the surface reaction NH3* → NH2* + H* on the (111) face of iridium at an initial methylcyclopentadienyl (MeCp) coverage of 1.9 nm⁻² (simulation cell of 1.61 nm² in the surface plane) was studied in rev-vdW-DF2 (remark: this method missed its lab check on clean surfaces' barriers; any barrier to entering the layer is left out), where its transition-state energy referenced to the vapour-phase reactant equals 0.20 eV. MoO2Cl2* → MoO2Cl* + Cl* on Mo(110) precovered with 5.3 H/nm² (simulation cell of 1.12 nm² in the surface plane) was studied in RPBE//rev-vdW-DF2, where its transition-state energy referenced to the vapour-phase reactant equals -2.35 eV and its change in transition-state energy from the clean surface, with both energies relative to the gas equals 0.04 eV. Within optB88-vdW//rev-vdW-DF2, the reaction Ru(PhEt)(chd)* → Ru(cyclo[CH2CHCHCHCHCH])(PhEt)* + H* on Ru(0001) precovered with 5.0 O per nm² (1.59 nm² cell, PhEt: ethylbenzene, chd: 1,3-cyclohexadiene) (remark: the same calculation in rev-vdW-DF2 missed its lab check on clean surfaces' barriers; any barrier to entering the layer is left out) is found to have a transition-state energy referenced to the vapour-phase reactant of -0.43 eV. the reaction Rh(C2H4)2(Cp)* → Rh(cyclo[CCHCHCHCH])(C2H4)2* + H* on Rh(211) precovered with 15.7 H per nm² (simulation cell of 1.78 nm² in the surface plane) was studied in rev-vdW-DF2 (remark: this method missed its lab check on clean surfaces' barriers; any barrier to entering the layer is left out), where its transition-state energy referenced to the vapour-phase reactant equals -0.38 eV.